Simulation summary

When Ta3Mo2Ir (P4/mmm) is calculated with r²SCAN, the interband ε_2 at 0.5 eV is 63, the interband ε_2 at 0.75 eV is 61, the interband ε_2 at 1 eV is 53, the interband ε_2 at 1.25 eV is 45, the interband ε_2 at 1.5 eV is 39 and the interband ε_2 at 2 eV is 34.

We ran r²SCAN on Sr2LaTaO6 (C2/m) and found that its Bader volume averaged over Sr sites is 17.4 Å3, its Bader volume averaged over La sites is 18.1 Å3, its Bader volume averaged over Ta sites is 9.0 Å3 and its Bader volume averaged over O sites is 15.0 Å3.

We ran r2SCAN+U+rVV10 on K2PbVCl6 (P-1) and found that its VB1–VB2 splitting in the spin channel of the VBM is 0.00 eV.

When MgAm2(BO3)2 (C2/m) is calculated with r²SCAN, the nearest-neighbour B–O distance is 1.37 Å, the nearest-neighbour Mg–O distance is 2.07 Å and the nearest-neighbour Am–O distance is 2.60 Å.

We ran r2SCAN+rVV10 on K2NaH2IO6·4H2O (P-1) and found that its mean Bader effective charge Q_B of K is 0.88 e, its mean Bader effective charge Q_B of Na is 0.89 e, its mean Bader effective charge Q_B of H is 0.63 e, its mean Bader effective charge Q_B of I is 3.64 e and its mean Bader effective charge Q_B of O is -1.26 e.

When Ti4C2BiSb (P-6m2) is calculated with r²SCAN, the hyperbolic window width is 0.00 eV and the average interband ε₂ between 800 and 2500 nm is 33.

When LaTiO2N (I212121) is calculated with r²SCAN, the density is 6.29 g/cm3.

We ran r²SCAN on ScTiSbO6 (P-31c) and found that its principal EFG component V_zz at the O site is 6.90 ×10²¹ V/m², its (V_xx − V_yy)/V_zz at the O site is 0.71, its O quadrupolar coupling magnitude is 4.27 MHz and its maximum oxygen nuclear quadrupole resonance (NQR) frequency is 1.19 MHz.